Calculated properties

Crystal, Space group, Case, Functional, Surface energy σ [J/m^2]
La2RhAs2, P63/mmc, "(11-20) surface, 6.4 Å film", GGA-PBEsol, 1.3
Zr5Se4, I4/m, "(110) surface, 21.9 Å film", PET-OMat-S (machine-learned potential), 0.5
La4Ag3Cu, P4/mmm, "(110)-oriented surface, film thickness 13.1 Å", PET-OMAD-S (machine-learned potential), 0.7
ZnTa2O6, Imm2, "(100) surface, 11.3 Å film", HSE, 0.9